DFT results

Compound, Symmetry, Case, Functional, Result
trigonal NbPt4S6Se4, P3m1, uniaxially strained by +2.4% along [11-20], GFN1-xTB (tight binding), density of states within about 0.4 eV of the Fermi level 0.469 states/eV per atom
trigonal ordered Ta0.5Nb0.5N, P-3m1, -, r2SCAN, density of states within about 0.4 eV of the Fermi level 0.268 states/eV per atom
orthorhombic Ca2GeNb2Sn, Cmcm, uniaxially strained by -0.5% along [010], r2SCAN, "density of states within about 0.4 eV of the Fermi level 0.612 states/eV per atom; energy relative to the unstrained cell 0.166 meV/atom; uniaxial stress, positive in tension -0.439 GPa"
orthorhombic Au5Fe2Si, Pbam, in the Fe2Rh5Si lattice, PBEsol, density of states within about 0.4 eV of the Fermi level 0.825 states/eV per atom; spin polarisation near the Fermi level -66.90 %; largest spin moment on one atom 2.436 μB